PW6B95-D3(BJ)//ωB97X-D3(BJ) predicts that the gas-phase protolysis Sc(Me-amd)3 + H2O2 → Sc(Me-amd)2(OOH) + HMe-amd (HMe-amd: N,N'-dimethylacetamidine, Me-amd: N,N'-dimethylacetamidinate) (remark: the same calculation in ωB97M-V missed its lab check on transition metals' reaction enthalpies) has an enthalpy change of the reaction at 298 K of -17.1 kJ mol⁻¹.

ωB97M-V//ωB97X-D3(BJ) gives the gas-phase ligand exchange HfI4 + SiH(CH3)3 → HfHI3 + SiI(CH3)3 (remark: not checked against measurements) an enthalpy change of the reaction at 298 K of 83.8 kJ mol⁻¹, a Gibbs free energy of reaction at 100 °C and 1 bar of 75.2 kJ mol⁻¹, a Gibbs free energy of reaction at 200 °C and 1 bar of 72.1 kJ mol⁻¹, a Gibbs free energy of reaction at 300 °C and 1 bar of 68.8 kJ mol⁻¹ and a Gibbs free energy of reaction at 400 °C and 1 bar of 65.2 kJ mol⁻¹.

PW6B95-D3(BJ)//ωB97X-D3(BJ) predicts that the vapor-phase oxidative addition (OA) step Ir(CH<sub>2</sub>CHCH<sub>2</sub>)(CO)<sub>2</sub> + CH<sub>3</sub>CH<sub>2</sub>I → Ir(CH<sub>2</sub>CHCH<sub>2</sub>)(C<sub>2</sub>H<sub>5</sub>)I(CO)<sub>2</sub> (remark: the same calculation in ωB97M-V missed its lab check on transition metals' reaction enthalpies; the path may end in a higher isomer of the product) has an enthalpy change of the reaction at 298 K of -76.8 kJ mol⁻¹.

r²SCAN-D4//ωB97X-D3(BJ) predicts that the gas-phase protolysis TaHI4 + H2 → TaH2I3 + HI (remark: the same calculation in ωB97M-V missed its lab check on transition metals' reaction enthalpies) has an enthalpy change of the reaction at 298 K of 126.2 kJ mol⁻¹.

ωB97M-V//ωB97X-D3(BJ) predicts that the protonolysis reaction Nb(CH<sub>3</sub>O)<sub>5</sub>(g) + HI(g) → Nb(CH<sub>3</sub>O)<sub>4</sub>I(g) + CH<sub>3</sub>OH(g) (remark: this method missed its lab check on transition metals' reaction enthalpies) has an enthalpy change of the reaction at 298 K of -27.8 kJ mol⁻¹, a Gibbs free energy of reaction at 100 °C and 1 bar of -31.3 kJ mol⁻¹, a Gibbs free energy of reaction at 200 °C and 1 bar of -32.3 kJ mol⁻¹, a Gibbs free energy of reaction at 300 °C and 1 bar of -33.1 kJ mol⁻¹ and a Gibbs free energy of reaction at 400 °C and 1 bar of -33.8 kJ mol⁻¹.

PW6B95-D3(BJ)//ωB97X-D3(BJ) gives the gas-phase ligand exchange Ir(Me-amd)(CO)2 + Al(CH3)3 → Ir(CH3)(CO)2 + Al(Me-amd)(CH3)2 (Me-amd: N,N'-dimethylacetamidinate) (remark: not checked against measurements) an enthalpy change of the reaction at 298 K of 25.7 kJ mol⁻¹.

PW6B95-D3(BJ)//ωB97X-D3(BJ) gives gas-phase Sn(N(CH<sub>3</sub>)<sub>2</sub>)4 + CH<sub>3</sub> -> Sn(CH<sub>3</sub>NCH<sub>2</sub>)(N(CH<sub>3</sub>)<sub>2</sub>)3 + CH<sub>4</sub> an enthalpy change of the reaction at 298 K of -70.6 kJ mol⁻¹.

r²SCAN-D4//ωB97X-D3(BJ) predicts that the protonolysis reaction Sn(CH<sub>3</sub>O)<sub>3</sub>(CH<sub>3</sub>)(g) + CH<sub>3</sub>OH(g) → Sn(CH<sub>3</sub>O)<sub>4</sub>(g) + CH<sub>4</sub>(g) has an enthalpy change of the reaction at 298 K of -28.8 kJ mol⁻¹.

PW6B95-D3(BJ)//ωB97X-D3(BJ) gives the protonolysis reaction GeH<sub>4</sub>(g) + (CH<sub>3</sub>)<sub>3</sub>CNH<sub>2</sub>(g) → GeH<sub>3</sub>NHC(CH<sub>3</sub>)<sub>3</sub>(g) + H<sub>2</sub>(g) an enthalpy change of the reaction at 298 K of 13.7 kJ mol⁻¹.

CCSD(T)//ωB97X-D3(BJ) predicts that the gas-phase abstraction InF3 + GeH3 → InF2 + GeH3F has an enthalpy change of the reaction at 298 K of -97.9 kJ mol⁻¹.

CCSD(T)//ωB97X-D3(BJ) predicts that the protonolysis reaction InH<sub>2</sub>(CH<sub>3</sub>)(g) + H<sub>2</sub>(g) → InH<sub>3</sub>(g) + CH<sub>4</sub>(g) has an enthalpy change of the reaction at 298 K of -32.4 kJ mol⁻¹.

r²SCAN-D4//ωB97X-D3(BJ) predicts that the gas-phase ligand exchange via proton transfer HfF4 + (CH3)2NNH2 → Hf(CH3N(CH3)NH)F3 + HF (remark: the same calculation in ωB97M-V missed its lab check on transition metals' reaction enthalpies) has an enthalpy change of the reaction at 298 K of 56.7 kJ mol⁻¹.